Simulation summary

At the r2SCAN meta-GGA level, an O atom (bonded to 2 Ga and 1 Zn; 3.62 Å from the defect) at an O vacancy (charge +2; the missing O was bonded to 2 Ga and 1 Zn; nearest metals Ga at 2.5 Å, Ga at 2.9 Å, Zn at 3.0 Å, Ga at 3.6 Å and In at 3.8 Å) in a-InGaZnO4 (low density, 4.75 g/cc) (remark: not checked against measurements; a learned potential made the glass; without the cell's charged background, about 0.2 eV higher per unit of positive charge; with the core hole its sign may differ) shows an O 1s BE shift (initial state only) vs. mean O BE of the defect-free film of 0.03 eV and a defect-induced initial-state shift in the O 1s binding energy of the same atom of 0.36 eV. At the r2SCAN+rVV10 level, the reaction C3H7Cl2OSi* + H2O → C3H8Cl2OSi + OH* at a full inhibitor layer of trichloro(propyl)silane (bound by Si(nPr)Cl3 + H* → SiC3H7Cl2* + HCl; 2.5 per nm²) on amorphous HfO2 with 6.7 OH per nm² (1.19 nm² cell) (remark: one patch of a glass that a learned potential made) shows a H–O separation at the saddle point for the bond that forms of 1.24 angstrom, an O–Hf separation at the saddle point for the bond that forms of 2.19 angstrom, a dTS(O–H) of the bond cleaved in the reaction of 1.14 angstrom, a dTS(Cl–Hf) of the bond cleaved in the reaction of 3.07 angstrom, a dTS(O–Hf) of the bond cleaved in the reaction of 3.09 angstrom and a lower bound for the imaginary normal-mode frequency of the first-order saddle point of 82 cm-1. According to rev-vdW-DF2, an atomic nitrogen overlayer on the silicon-terminated (021) face of C49-TiSi2 (unit cell with a < c < b) (1.36 nm² cell) (remark: the surface itself rearranges; lies above a mixture of thinner and denser layers in rev-vdW-DF2) has a work function of the adsorbate-covered surface at 7.4 per nm² of 4.45 eV, an adsorbate Bader charge, averaged over the adlayer, at 7.4 adsorbates/nm² of -2.05 e, a work function of the adsorbate-covered surface at 11.1 per nm² of 4.66 eV and an adsorbate Bader charge, averaged over the adlayer, at 11.1 adsorbates/nm² of -2.02 e. According to LAK on r2SCAN geometries, an O atom (bonded to 1 In and 3 Zn; 3.74 Å from the defect) at an O vacancy holding one H (charge -1; as H on metal; the missing O was bonded to 1 In, 1 Ga and 2 Zn; nearest metals Zn at 1.6 Å, In at 2.0 Å, In at 2.2 Å, Zn at 2.3 Å and Ga at 3.0 Å) in amorphous phase of In-Ga-Zn-O with 4:2:3 cation stoichiometry (remark: such values missed their lab check; a learned potential made the glass; it may ionize in a larger cell; metals trap two of the electrons, and in HSE06 such forms are almost never as stable as charge +1) has a ¹⁷O quadrupole coupling constant (C_Q) of -3.13 MHz. At the DFT-LDA level, cerium-doped HfO2, monoclinic P21/c polymorph, 6.25% cation-site doping (clamped to the polar phase's (111) plane at -2% biaxial strain, in its own lowest orientation, one quasi-random Hf30Ce2O64 cell) (remark: not checked against measurements; the monoclinic phase is strongly distorted) shows a ΔE relative to the polar Pca2_1 film of 24.2 meV per formula unit. At the r2SCAN ΔSCF level, the point defect C_B in h-BN (at the measured lattice, charge +1, atom: C with 3 N at 1.37 Å, part of the defect) (remark: such values missed their lab check) shows a C 1s core-level binding energy shift relative to substitutional C on the N site in charge state -1 of 10.32 eV, a C 1s initial-state CLS vs. C_N (q = -1) of 10.29 eV and a core-hole screening contribution to the C 1s binding-energy shift with respect to substitutional C_N with charge -1 of 0.03 eV. According to r2SCAN meta-GGA, an unbroken, regular Si-O bond in the vicinity of the a-SiO2-on-a-InGaZnO4 interface (model no. 2) (2.1 Å into the amorphous SiO2 from interface 1, total charge 0, reaction: Si-O + HF → Si-F + H-O) (remark: one path at one site in one model; may include a change elsewhere in the stack; only H's modes are counted, with one too many at the saddle; not checked against measurements) has a ΔZPE of the forward barrier for H of -0.043 eV, a zero-point energy correction to the forward activation energy, with deuterium of -0.030 eV, a zero-point shift of the backward barrier, protium of -0.064 eV, a ZPE(transition state) − ZPE(final state) for deuterium of -0.045 eV, a ZPE correction to the reaction energy (H) of 0.021 eV and a reaction ZPE change, products minus reactants, with D of 0.015 eV. At the HSE06 hybrid DFT level, a nearest-neighbor B_Si–v_C pair in 4H-SiC (4H polytype, charge 0, spin 1/2, on the hexagonal site of C and the quasi-cubic site of Si, about Cs symmetry) shows an integrated spin density summed over all B sites of 0.00 electrons, an integrated spin density summed over all C sites of 0.26 electrons and an integrated spin density summed over all Si sites of 0.74 electrons. At the HISS level, a nearest-neighbor B_Si–Ni_i pair in diamond cubic Si (net spin 1 μB at charge 0 and 0 μB at charge -1) (remark: such barriers missed their lab check, and real ones can be far lower) shows a nonradiative hole capture barrier in the Marcus approximation, charge state -1 before capture of 0.76 eV. According to B2GP-PLYP-D3(BJ)//ωB97X-D3(BJ), gaseous RhHF2 (name: difluorohydridorhodium) (remark: not checked against measurements) has an ionization energy without geometry relaxation of 10.78 eV, an adiabatic ionisation energy of 10.61 eV, a vertical EA of 2.75 eV, an adiabatic electron affinity of 3.00 eV and a first VDE of the corresponding monoanion of 3.30 eV. At the rev-vdW-DF2 level, O* on Ir(211) with 7.7 pre-adsorbed O* per nm² (1.82 nm² cell) shows a shortest O–Ir bond length between adsorbate and surface of 2.02 angstrom. At the HSE06 hybrid DFT level, a nearest-neighbor v_Si–O_i pair in β-Si3N4 (charge -3, spin 1/2, about Cs symmetry, nucleus: Si with 4 N at 1.72 to 1.75 Å, 2.47 Å from the atom with the most spin, mean of 2 alike) shows an integrated spin magnetization in the atom's Voronoi volume of 0.015 electrons, a p-orbital spin population in the atom's PAW sphere of 0.003 electrons and a d-orbital spin population in the atom's PAW sphere of 0.005 electrons. At the CCSD(T)//ωB97X-D3(BJ) level, the MoO2Br + Br⁻ channel of DEA to gaseous MoO2Br2 (remark: not checked against measurements; some of this molecule's thresholds have a large triples correction) shows a thermodynamic threshold (T = 0 K) of 0.31 eV. At the LAK on r2SCAN geometries level, an O atom (bonded to 3 Ga and 1 Zn; 3.66 Å from the defect) at interstitial H (charge -1; as a hydroxyl; nearest metals Zn at 2.5 Å, Ga at 2.6 Å, In at 2.8 Å, In at 2.9 Å and In at 3.0 Å) in amorphous phase of In-Ga-Zn-O with 2:3:1 cation stoichiometry (remark: such values missed their lab check; a learned potential made the glass; metals trap two of the electrons, and in HSE06 such forms are almost never as stable as charge +1; includes a lasting rearrangement of the glass) shows a ¹⁷O quadrupole coupling constant (C_Q) of -2.18 MHz. At the r2SCAN+rVV10 level, the reaction Si-CH3 + HCl → Si-Cl + CH4 of one molecule with one Si-CH3 bond in low-k organosilicate glass (SiCOH) with a 1:3 CH3:Si ratio (Si30C10O55H30 supercell) (at one 1.84 Å bond picked for a low transition state, with the attacked Si bonded to 3 O and 1 C, and the leaving C to 3 H and 1 Si at angles of 110°, 111° and 112° to the bond, in the product) (remark: the glass is a bond-switching model) shows a Si(attacked)–Cl(molecule) distance of 2.03 angstrom. According to RPBE on r2SCAN geometries, W-for-Ta substitution in amorphous Ta50Si20N30 (mean over sites) (remark: not checked against measurements; a learned potential made the glass; sites were chosen for an easy hop of the host's atom) has a binding energy to a neighboring Ta vacancy (positive = attractive) of -0.16 eV. At the r2SCAN meta-GGA level, an In atom (bonded to 5 O at 2.04 to 2.39 Å) in amorphous In2O3 (defect-free, quenched sample 4) (remark: such values missed their lab check, which had only other elements; a learned potential made the glass) shows a ¹¹⁵In quadrupolar coupling constant C_Q of -304 MHz and an EFG tensor asymmetry of 0.22. At the CCSD(T)//PBE0-D3(BJ) level, the gas-phase reaction WOCl4(PMe3) → WOCl4 + PMe3 shows a BDE_298 of 105.2 kJ/mol. According to PBEsol + a Boltzmann size-effect model, tetragonal Ta3B2 [#127] (averaged over orientations, single crystal with fully diffuse surfaces) (remark: not checked against measurements; its bulk resistivity comes from a calculation that missed its lab check) has a resistivity of a 5 nm wide square wire at 295 K of 38.9 μΩ-cm, a resistivity of a 10 nm wide square wire at 295 K of 23.9 μΩ-cm, a resistivity of a 20 nm wide square wire at 295 K of 16.2 μΩ-cm and a resistivity of a 50 nm wide square wire at 295 K of 11.6 μΩ-cm. According to optB88-vdW//r2SCAN+rVV10, a full inhibitor layer of diethyl disulfide (bound by Et2S2 → 2 C2H5S*) on bare Ru(0001) (1.57 nm² cell, 2.5 molecules per nm²) (remark: r2SCAN+rVV10 missed its lab check on layers' densities and losses) has a mean reaction energy, ΔE_rxn, per molecule of -4.36 eV and a reaction energy for reinstating the most weakly bound molecule in the layer of -3.97 eV. At the r2SCAN+rVV10 level, cerium-doped ZrO2, monoclinic P21/c polymorph, 6.25% cation-site doping (clamped to the polar phase's (111) plane at +2% biaxial strain, in its own lowest orientation, one quasi-random Zr30Ce2O64 cell) shows a Q_Bader(Ce), mean of 2.40 e, a Q_Bader(Zr), mean of 2.68 e and a Q_Bader(O), mean of -1.33 e. According to rev-vdW-DF2, the band of the C-C stretch of CH bonded to two C (mixed with the bend of CH bonded to two C; the 2nd highest in wavenumber of 4 such; one mode per cell) at the reacting site after the step O-H* + SiPh(OMe)3 → O-SiPh(OMe)2* + MeOH on amorphous SiO2 slab bearing 4.1 OH per square nanometer of surface (1.5 nm² cell) (remark: such values missed their lab check in r2SCAN+rVV10; one small patch, and a learned potential made the glass; the product may have lower forms) has a harmonic frequency of 1334 cm-1. At the transition-state theory on rev-vdW-DF2//r2SCAN+rVV10 level, the reaction [C2H3O2]* + HfCp2Cl2 → Cl* + [C2H3O2]Hf(C5H5)2Cl* (HfCp2Cl2 = dichlorobis(cyclopentadienyl)hafnium) at a full inhibitor layer of acetic acid (bound by AcOH → C2H3O2* + ½ H2; 7.4 per nm²), less one molecule per cell, on clean W(110) surface (1.48 nm² cell, gas at 10 Pa) (remark: not checked against measurements; a structure isn't fully relaxed; an upper limit; from a constrained structure, not a true saddle; its electronic state is in doubt; the final products' energy is unknown; the true top may be higher; with estimated vibrations) shows a common logarithm of the net per-site reaction rate in s⁻¹ at 150 °C, competition from other reactions ignored of -23.2, a common logarithm of the net per-site reaction rate in s⁻¹ at 250 °C, competition from other reactions ignored of -19.2 and a common logarithm of the net per-site reaction rate in s⁻¹ at 350 °C, competition from other reactions ignored of -16.3. At the B2GP-PLYP-D3(BJ)//ωB97X-D3(BJ) level, gaseous CoF3 (name: cobalt trifluoride) (remark: not checked against measurements; a ground state's spin is unsure) shows an adiabatic ionisation energy of 13.10 eV.